First-principles data

ThNCl (P4/nmm), (001) surface by band alignment in G0W0 (on r2SCAN's bands) => G0W0 ionization potential of the most stable surface 6.65 eV, electron affinity χ at the G_0W_0 level 2.56 eV